With PBEsol, we obtain for ZrGe2 [Cmcm] (r2SCAN structure, axes c < a < b) a product of bulk resistivity and electron mean free path for current along a, with constant mean free path of 19.9 ×10⁻¹⁶ Ω m², a ρλ along the b axis at constant λ of 54.7 ×10⁻¹⁶ Ω m², a c-axis ρ₀λ figure of merit in the constant-mean-free-path approximation of 19.1 ×10⁻¹⁶ Ω m² and a product of bulk resistivity and electron mean free path ρ_0λ (constant λ, conductivity averaged over directions) of 24.8 ×10⁻¹⁶ Ω m².
With LDA, we obtain for (Al, Nb) co-doped Ruddlesden-Popper Sr3Ti2O7 (1 Al and 1 Nb on Ti sites per 2 formula units) (lowest arrangement found, stress-free, space group Amm2, the ideal Ruddlesden-Popper cell's axes a ≤ b, single domain at 0 K and fixed strain) (remark: the same calculation in r2SCAN+rVV10 missed its lab check) an average total (electronic + ionic) dielectric constant of 43.3, a static dielectric tensor component ε_aa of 54.8, a static dielectric constant along b of 54.8 and a static dielectric constant along c of 20.3.
Calculations on the gas-phase dissociation RuH2F2⁺ (rearranged) → RuH2F⁺ (rearranged) + F with ωB97M-V//ωB97X-D3(BJ) (remark: not checked against measurements) yield a dissociation energy at 0 K of 4.06 eV.
With PBE0-D3(BJ) on r²SCAN+rVV10 geometries, we obtain for one Kr atom in amorphous Si36O75H6 cell representing SiO2 with one OH per six silicon atoms (passing through a ring of 9 Si and 9 O at one periodic cell's bottleneck, centred 2.09 Å from the nearest atom of the undisturbed structure, closest contact 2.74 Å between Kr of the gas and O of the glass) (remark: not checked against measurements; the glass is a bond-switching model) an activation energy of permeability (peak of the lowest-barrier path across the glass, gas-phase reference) of 1.88 eV and a migration barrier from the lowest-energy site to the highest saddle point on the most favorable path through the glass of 2.06 eV.